DFT results

the reaction Hf(CH3)(NH2)Cp2* → Hf(NH2)Cp2* + CH3* on Hf/N-terminated HfN(100) was studied in rev-vdW-DF2 (remark: this method puts whole depositions too far uphill), where its reaction energy with each species adsorbed separately equals -0.27 eV.

The reaction Si-O + H2S → Si-SH + H-O of one molecule with one Si-O bond in borophosphosilicate glass with three B and two P to 14 Si (modelled as Si28B6P4O75) (at one 1.61 Å bond picked as typical, with the attacked Si bonded to 4 O, and the leaving O to 2 Si at an angle of 150° to the bond) was studied in r2SCAN+rVV10 (remark: this method missed its lab check on reaction energies; the glass is a bond-switching model), where its E(product) − E(empty glass) − E(free molecule) equals 1.34 eV.